GGA-PBEsol gives a (1 1 0) slab of zinc-blende manganese mononitride (no spin) a work function of 5.22 eV.
r²SCAN predicts that a (1 3 1) slab of NbHf$_5$C$_6$ (space group C2/m) has a work function of 3.76 eV.
r²SCAN gives a (0 3 2) slab of Cr$_3$Hf$_3$Si$_3$H$_2$ (space group Pmmn) a work function of 4.12 eV.
r²SCAN gives a (0 0 1) slab of Fe$_4$Nb$_4$TaSi$_4$ (space group I4/m) a work function of 4.18 eV.